Calculated properties

formula  symmetry  expt.  method  theoretical bandgap energy [eV]
C14H12Cl2N2  P21/c  -  r2SCAN+rVV10  2.1
InSnF3  Cmc21  -  hybrid DFT (HSE06)  3.1
ZrTe2Br5  C2/m  -  hybrid DFT (HSE06)  1.4
Tl2Nb6VCl18  R-3  -  hybrid DFT (HSE06)  1.3
Tl2PaI4Br2  C2/m  -  hybrid DFT (HSE06)  2.9
silver antimony selenide  I41/amd  AgSbSe2 (Fm-3m): band gap = 0.58 eV (298 K)  DFT (r2SCAN)  0.0
C12H24B2F8GdNa5O21  R32  -  hybrid DFT (HSE06)  7.0
C6H5AsN2S2  P-1  -  hybrid DFT (HSE06)  2.2
AgTeSe4  P2/c  -  hybrid DFT (HSE06)  0.0
C10H11BrO3  Cc  -  r2SCAN+rVV10  3.9
Gd2ReO5  I4/m  -  hybrid DFT (HSE06)  2.1
Ba3PaTi2O9  P-3m1  -  hybrid DFT (HSE06)  0.3
GeBr4  P21/c  -  hybrid DFT (HSE06)  4.2
CaNiPdO4  Imma  -  r2SCAN+U  0.7
BaZn2(BO3)2  P-1  -  hybrid DFT (HSE06)  5.0
Rb2HgAcF8  P-1  -  hybrid DFT (HSE06)  2.2
CaPaO2N  I4/mcm  -  hybrid DFT (HSE06)  3.4
magnesium cobalt sulfide  Fd-3m  -  DFT (r2SCAN)  1.1
Mn5Fe4O12  P-1  -  hybrid DFT (HSE06)  1.9
ThOs2Si2  I4/mmm  -  hybrid DFT (HSE06)  0.0
Pb2Cu3O2(NO3)2(SeO3)2  Cmc21  -  r2SCAN+U+rVV10  1.8
Ti3Mo2Au  P4/mmm  -  DFT (r2SCAN)  0.0
CoMn(PO4)2  P21/m  -  hybrid DFT (HSE06)  2.2
Ba2ZnMoN4  Pmmn  -  hybrid DFT (HSE06)  2.1